Calculated properties

Q: What does r2SCAN give for Pb2ScTaO6 [Amm2]?
A: The E_f is -2.6 eV per atom.

Q: What does PBE give for antifluorite Na2S [Fm-3m, No. 225] ((001) biaxial strain, ε = +0.5%) (remark: without LO-TO splitting)?
A: The highest-frequency Γ mode without LO–TO splitting is 197 1/cm.